Calculated properties

When hexagonal AgGdSi (space group P-62m) is calculated with HSE06 hybrid DFT, the density of states within about 0.4 eV of the Fermi level is 0.134 states/eV per atom, the spin polarisation near the Fermi level is 8.27 % and the largest spin moment on one atom is 7.090 μB.
When CaIrP (space group P213) is calculated with DFT (PBEsol), the density of states within about 0.4 eV of the Fermi level is 0.252 states/eV per atom, the shear modulus (Hill average) is 25.96 GPa, the Young's modulus (Hill average) is 72.27 GPa, the elastic constant C11 is 128.8 GPa, the elastic constant C12 is 102.7 GPa and the elastic constant C44 is 40.99 GPa.
We ran r²SCAN+rVV10 on Hf substituting for Ti (site 1 of 7) in Ti7WC6N2 (space group Pm) (1 in 14) and found that its density of states within about 0.4 eV of the Fermi level is 0.295 states/eV per atom.
We ran HSE06 hybrid DFT on the point defect Ta_{Hf} in tetragonal Ni2TiHfGe4 (space group P4mm) (1 of 4 replaced) and found that its density of states within about 0.4 eV of the Fermi level is 0.471 states/eV per atom.
We ran DFT (PBEsol) on the neutral point defect V_{Te} in tetragonal Pd6TaTe (space group P4/mmm) (32-atom supercell) and found that its density of states within about 0.4 eV of the Fermi level is 0.485 states/eV per atom.
When tetragonal Zn4CsPAs2 (space group P4/mmm) is calculated with DFT-LDA, the density of states within about 0.4 eV of the Fermi level is 0.092 states/eV per atom.
We ran r²SCAN+rVV10 on the neutral point defect Ni_{P} in rhombohedral NiBa2P (space group R3m) (28-atom supercell) and found that its density of states within about 0.4 eV of the Fermi level is 0.644 states/eV per atom.
We ran r²SCAN+SOC on Pb substituting for Ba in BaCaCuO3 (space group P-1) (1 in 6) and found that its density of states within about 0.4 eV of the Fermi level is 0.128 states/eV per atom.
When the neutral point defect V_{Fe} in tetragonal GaFeCr2N (space group P4/mmm) (30-atom supercell) is calculated with HSE06 hybrid DFT, the density of states within about 0.4 eV of the Fermi level is 0.281 states/eV per atom, the spin polarisation near the Fermi level is 47.93 %, the net spin moment of the cell is 53.83 μB and the largest spin moment on one atom is 2.993 μB.
We ran r²SCAN+rVV10 on the neutral point defect V_{Fe} in tetragonal Fe2CaSi2 (space group I4/mmm) (25-atom supercell) and found that its density of states within about 0.4 eV of the Fermi level is 0.565 states/eV per atom, its spin polarisation near the Fermi level is -5.71 %, its net spin moment of the cell is 18.16 μB and its largest spin moment on one atom is 2.282 μB.
When the point defect Pd_{Nb} in trigonal niobium(II) sulfide (space group P-3m1) (1 of 18 replaced) is calculated with SCAN+rVV10, the density of states within about 0.4 eV of the Fermi level is 0.536 states/eV per atom.
When the point defect Au_{Rh} in monoclinic Bi2RhY (space group C2/m) (1 of 8 replaced) is calculated with r²SCAN+SOC (remark: doubtful: the cells may differ in a second way, such as a distortion that only some of them made, so their differences needn't come from the stated change), the density of states within about 0.4 eV of the Fermi level is 0.518 states/eV per atom.